According to WC, NaAu3ZrSe4 (P-43m) has a volume of 27 Å³ per atom.
At the SevenNet-l3i5 (machine-learned potential) level, rhombohedral O12 Te1 Y6 (R-3) shows a lowest optical phonon at the zone centre (negative if imaginary) of 108.8 cm⁻¹.
At the MACE-MPA-0 (machine-learned potential) level, orthorhombic Al1 Nb1 O6 Sn2 (Pmm2) shows a lowest optical phonon at the zone centre (negative if imaginary) of -100.7 cm⁻¹.
At the HSE level, CsIF6 (R-3) (-2% biaxial strain in the (10-10) plane) shows a calculated band gap of 5.3 eV.